DFT results

DFT-HSE06 gives an O vacancy near the SiO<sub>2</sub>/polar-GaN interfaces (1.4 Å deep in a-SiO<sub>2</sub> on N-face GaN (000-1), interface 2) (remark: one site in one model; a metastable level; this method missed its lab check) a +1/0 trap level above the GaN valence band edge of 1.28 eV.
TASK predicts that fluorine on the nitrogen site near the Al<sub>2</sub>O<sub>3</sub>/GaN(0001) interface (at a depth of 0.4 Å in GaN, measured from interface 1 between its Ga face (0001) and Al<sub>2</sub>O<sub>3</sub>) (remark: one site in one model; a metastable level in HSE06; includes a wider rearrangement of the stack; the same calculation in HSE06 missed its lab check) has a +1/0 trap level above the GaN valence band edge of 1.37 eV and a -1/-2 trap level above the GaN valence band edge of 2.63 eV.
HISS predicts that Zn-on-Ga substitution near the Si<sub>3</sub>N<sub>4</sub>/polar GaN interfaces (at a depth of 3.5 Å in GaN, measured from interface 1 between its Ga face (0001) and Si<sub>3</sub>N<sub>4</sub>) (remark: one site in one model; the same calculation in HSE06 missed its lab check) has a 0/-1 trap level above the GaN valence band edge of 0.98 eV.